Calculated properties

crystal  symmetry  system  theory  result
Hf2TiVTe2  P4mm  -  r²SCAN+D4  computed band gap 0.0 eV
K$_2$Nb$_6$P$_3$S$_6$ (0001)  P$\bar{6}$2m  -  DFT (r2SCAN)  adsorption energy of whole H2 in r2SCAN -0.08 eV
CsCdZn3Ga3Al2Te3Se9  P1  -  r²SCAN+rVV10  computed band gap 2.1 eV
copper arsenide Cu$_3$As  Pm$\bar{3}$m  (111) facet, sites: 1  RPA, on RPBE's structures  adsorption energy of S in the RPA -1.01 eV
silver beryllium gold oxide AgBeAuO$_4$  P4/nmm  -  r²SCAN+rVV10  volume 12 Å³/atom
BaBeGeO$_4$  Pna2$_1$  -  hybrid DFT (HSE06)  computed band gap 5.7 eV
hafnium cobalt phosphide HfCoP  Pnma  (013) facet, no spin  r²SCAN+rVV10  surface energy 2.5 J/m2
copper iridium oxide Cu$_6$IrO$_8$  P$\bar{1}$  -  DFT (r2SCAN)  density 7.17 g/cm³; cohesive energy 4.25 eV/atom; states at Fermi level 0.126 per eV per atom
RaZrTi$_5$O$_3$N$_5$  I4/mmm  -  DFT (r2SCAN)  volume 12 Å³/atom
neodymium indium boride Nd$_3$InB$_{24}$  Im$\bar{3}$m  -  DFT (r2SCAN)  bulk modulus 170 GPa
Lu2Mn3O7  Pnnm  -  DFT (r2SCAN)  net magnetic moment 0.0 μB/atom
HgZnSeS  R3m  -  hybrid DFT (HSE06)  computed least direct gap 0.74 eV; computed band gap with spin-orbit coupling 0.61 eV